{"formula": "glassy MgAl₂O₄", "case": "reaction Al-O + HF → Al-F + H-O of one molecule with one Al-O bond, attack on Al with 4 O ligands, at one bond of length 1.76 Å selected for a low TS, leaving O attached to 2 Al and 1 Mg at 109° and 151° relative to the bond", "xc": "r2SCAN+rVV10", "remark": "this method missed its lab check on reaction energies; a learned potential made the glass; other bonds change too; the search is unsure in glasses with a metal; the attacked bond doesn't fully break", "ΔG_rxn (25 °C, each gas at 1 bar) [eV]": -0.29, "ΔG_rxn (400 °C, each gas at 1 bar) [eV]": 0.31, "ΔG_rxn (900 °C, each gas at 1 bar) [eV]": 1.08}
{"formula": "amorphous CaMgSi2O6", "case": "reaction Ca-O + HF → Ca-F + H-O of one molecule with one Ca-O bond, at one 2.29 Å bond picked for a low transition state, with the attacked Ca bonded to 7 O, and the leaving O to 1 Si, 1 Mg and 1 Ca at angles of 93° and 143° to the bond", "xc": "r2SCAN+rVV10", "remark": "this method missed its lab check on reaction energies; a learned potential made the glass; other bonds change too; the search is unsure in glasses with a metal; the molecule falls apart with no barrier; includes a lasting rearrangement of the glass", "ΔG_rxn (25 °C, each gas at 1 bar) [eV]": -1.21, "ΔG_rxn (400 °C, each gas at 1 bar) [eV]": -0.64, "ΔG_rxn (900 °C, each gas at 1 bar) [eV]": 0.10}
{"formula": "amorphous H₁₂Si₁₀₈ (a-Si:H, 10 at.% H)", "case": "reaction Si-H + HBr → Si-Br + H2 of one molecule with one Si-H bond, single 1.49 Å Si–H bond, a low-TS choice, attacked Si with r(Si–H) = 1.49 Å and r(Si–Si) = 2.37, 2.42, 2.48 Å, leaving H linked to 1 Si", "xc": "r2SCAN+rVV10", "remark": "this method missed its lab check on reaction energies; a learned potential made the glass; some cells of the glass have a lower form", "reaction free energy ΔG (T = 25 °C, p = 1 bar for each gas, byproduct desorbed into the gas) [eV]": -0.84, "reaction free energy ΔG (T = 400 °C, p = 1 bar for each gas, byproduct desorbed into the gas) [eV]": -0.75, "reaction free energy ΔG (T = 900 °C, p = 1 bar for each gas, byproduct desorbed into the gas) [eV]": -0.65}
{"formula": "amorphous Hf2Si2O5N2", "case": "reaction Si-O + H2 → Si-H + H-O of one molecule with one Si-O bond, at one 1.63 Å bond picked as typical, with the attacked Si bonded to 1 O and 3 N, and the leaving O to 2 Si at an angle of 132° to the bond", "xc": "r2SCAN+rVV10", "remark": "this method missed its lab check on reaction energies; a learned potential made the glass; the search is unsure in glasses with a metal; the attacked bond doesn't fully break", "ΔG_rxn (25 °C, each gas at 1 bar) [eV]": 2.31, "ΔG_rxn (400 °C, each gas at 1 bar) [eV]": 2.82, "ΔG_rxn (900 °C, each gas at 1 bar) [eV]": 3.52}
{"formula": "glassy GeSe₂", "case": "reaction Se-Se + CH3OH → Se-OCH3 + H-Se of one molecule with one Se-Se bond, bond length 2.35 Å at one typical site, Se under attack bonded to 1 Se and 1 Ge, leaving Se to 1 Se and 1 Ge, inclined 100° to the bond", "xc": "r2SCAN+rVV10", "remark": "this method missed its lab check on reaction energies; a learned potential made the glass", "ΔG_rxn (25 °C, each gas at 1 bar) [eV]": 1.55, "ΔG_rxn (400 °C, each gas at 1 bar) [eV]": 2.20, "ΔG_rxn (900 °C, each gas at 1 bar) [eV]": 2.99}
{"formula": "amorphous GeSe", "case": "reaction Ge-Ge + H2S → Ge-SH + H-Ge of one molecule with one Ge-Ge bond, at one 2.59 Å bond picked for a low transition state, with the attacked Ge bonded to 3 Se and 1 Ge, and the leaving Ge to 2 Se and 2 Ge at angles of 95°, 100° and 168° to the bond", "xc": "r2SCAN+rVV10", "remark": "this method missed its lab check on reaction energies; a learned potential made the glass; other bonds change too", "ΔG_rxn (25 °C, each gas at 1 bar) [eV]": 1.08, "ΔG_rxn (400 °C, each gas at 1 bar) [eV]": 1.69, "ΔG_rxn (900 °C, each gas at 1 bar) [eV]": 2.45}